Au2 cluster adsorbed on clean GaAs(110), minimum-energy surface-parallel geometry by r2SCAN+rVV10 => d_min(Au-Au) in the cluster 2.75 Å, minimum distance to surface Ga atoms 2.48 Å, Bader net charge on the supported cluster (positive = electron-deficient) -0.52 e, Hirshfeld net spin population N↑ − N↓ of the cluster 0.0 Bohr magnetons, energy to detach the cluster from the support with its shape held frozen (positive if bound) 3.76 eV
one Mg atom on free-standing monolayer 1T-ZrS2 with one S vacancy in the upper face by HSE06+rVV10 on r2SCAN+rVV10 geometries (remark: the same calculation in r2SCAN+rVV10 missed its lab check) => energy at the top of the pass-through barrier, relative to the atom far from the sheet 0.48 eV, energy change from an adatom on the pristine sheet to the transition state for crossing the sheet 2.14 eV
HfO2, recoiling O atom, monoclinic baddeleyite structure, axes a < b < c, β = 99°, bonded to 4 Hf, 192-atom cell at 0 K, kicked along [1 0.07 0.37], 61° from pointing at a bonded neighbour, on a line that passes 0.9 Å from the O atom 2.8 Å ahead, one trajectory after a recoil of 27.1 eV by r2SCAN molecular dynamics => distance of the primary knock-on atom (PKA) from its initial position at 28.56 fs 2.56 Å, distance of the primary knock-on atom (PKA) from its initial position at 42.1 fs 2.33 Å, distance of the primary knock-on atom (PKA) from its initial position at 62.23 fs 2.73 Å, distance of the primary knock-on atom (PKA) from its initial position at 95.34 fs 2.79 Å, distance of the primary knock-on atom (PKA) from its initial position at 138.47 fs 3.14 Å, distance of the primary knock-on atom (PKA) from its initial position at 210.56 fs 3.65 Å
3C-silicon carbide [F-43m, cubic], carbon divacancy, lowest-energy configuration for each charge state by DD-r2SCAN (remark: not checked against measurements) => transition level ε(+1/0) measured from the VBM 1.98 eV, pressure coefficient of the (+1/0) transition level relative to the valence band maximum 6 meV/GPa, pressure coefficient of the (+1/0) transition level relative to the conduction band, as depth below the CBM -7 meV/GPa
near-surface diffusion of atomic H into the Rh(111) slab, 14.2 H/nm² (8/cell), weakest-bound adatom, surface → subsurface (≤ 2.15 Å deep), most stable site of each, rest on the surface by RPBE on rescaled rev-vdW-DF2 geometries (remark: not checked against measurements) => Ea (overall, without ZPE) 0.73 eV
half-Heusler MgPtSb [F-43m, cubic] by r2SCAN + Boltzmann transport with electron-phonon scattering (remark: this method missed its lab check on Hall coefficients for a constant mean free path) => ordinary Hall coefficient R0 in the weak-field limit at 295 K (negative for electron-like carriers) 1.82 ×10⁻¹⁰ m³/C, 295 K carrier Hall mobility (phonon scattering only) 16 cm2/V·s
Mg_Zn substitutional defect at the 180° DW on (11-20) in wz-ZnO, armchair IDB, q = 0, 116 Å² of boundary per defect by HSE06 on r2SCAN+rVV10 geometries (remark: not checked against measurements) => defect-to-DW binding energy (positive means attraction) 0.010 eV, absolute energy difference between the two domains 0.000 eV
otherwise clean Si(001)-2×1, with one P atom in the nearest like top site that isn't bonded to the site, reaction SiH2Cl* → SiH2* + Cl* (decomposition of an adsorbed fragment; the group's Cl moves to a surface Si atom that is three or more bonds from its site, and its Si atom bonds to a surface Si atom that is two bonds from its site) at the two atoms of one dimer (Si-SiH2Cl and Si-Cl), 2.36 nm² cell by r2SCAN+rVV10 (remark: not checked against measurements) => ΔEr to the product at the lowest-energy site found -0.95 eV
bare (0001) surface of α-Al2O3, ordered monolayer of C6H6O (R-OH → RO* + H*, R = phenyl, H* on a surface anion), packing density 5.11 molecules/nm², 2 per supercell by r2SCAN+rVV10 on rev-vdW-DF2 geometries (remark: not checked against measurements) => reaction energy per molecule relative to the uncoated surface and gas-phase molecules (negative = favorable) -2.07 eV
Mo(N(CH3)2)4 adsorbed on Mo(110) precovered with 1.7 N(CH3)2 per nm², 1.75 nm² surface supercell by r2SCAN+rVV10//rev-vdW-DF2 (remark: the same calculation in rev-vdW-DF2 missed its lab check on clean surfaces; an adsorbed state may be short-lived) => shift in adsorption energy vs. the clean surface (positive if weaker) 0.42 eV
monoclinic zirconia [P21/c, monoclinic], vacancy on the zirconium sublattice, charge -1, spin 1/2, about C1 symmetry, nucleus: Zr with 7 O at 2.04 to 2.39 Å, 3.34 Å from the atom with the most spin by r2SCAN on HSE06 geometries (remark: the state is in doubt) => ⁹¹Zr nuclear quadrupole coupling constant (NQCC) -42.5 MHz, ∫(ρ↑ − ρ↓) dV over the atom's Voronoi cell -0.002 electrons
a-In-Zn-O (In:Zn = 5:1) containing an Cl_i defect, electron chemical potential at the CBM, ½Cl2 as the reservoir by DD-PBE0 (remark: a learned potential made the glass; not checked against measurements) => root-mean-square deviation of the formation energy from its site average, charge -1 0.49 eV